Within SevenNet-l3i5 (machine-learned potential), CrPt2Zn [P4/mmm] (remark: doubtful: it relaxed to a cell whose proportions differ from the given one's by over 8%) is found to have an elastic-constant Debye temperature T$_D$ of 261.9 K. Within PBEsol, P1 Ru6 Zn5 [#71] is found to have an elastic-constant Debye temperature T$_D$ of 377.3 K. Within PBEsol, Sr2MgAl3 [Cm] is found to have an elastic-constant Debye temperature T$_D$ of 332.9 K. Within PET-MAD-S 1.6 (machine-learned potential), C4 Hf2 Mo1 Si1 [#156] (P3m1 ordering, 30% unlike pairs) is found to have an elastic-constant Debye temperature T$_D$ of 413.9 K. When CdTe (cubic, F-43m) is measured, the Debye temperature is 160 K. Within rev-vdW-DF2, CdTe [Pnma] is found to have an elastic-constant Debye temperature T$_D$ of 128.7 K. Within PET-MAD-S 1.6 (machine-learned potential), Al1 As4 Ga6 N3 [#44] is found to have an elastic-constant Debye temperature T$_D$ of 414.4 K. Within WC, ZnTiGa2 [P4/mmm] (on the lattice of MgTiGa2) is found to have an elastic-constant Debye temperature T$_D$ of 370.8 K. ordered LaSi$_{0.25}$Ge$_{0.75}$ [#8] was studied in PBEsol, where its elastic-constant Debye temperature T$_D$ equals 277.8 K.